{"formula": "BiSb3S8", "sg": "Cm", "xc": "HSE06+D3", "E_mix (ref. BiS2 and SbS2, both C2/m) [meV per atom]": 4.355}